DFT results

At the SevenNet-l3i5 (machine-learned potential) level, W2Mo5 in I4/mmm shows an enthalpy of formation of -0.03 eV atom⁻¹.

According to r2SCAN, VNbLi₂S₄ in No. 187 has a calculated VBM–CBM gap of 0.27 eV.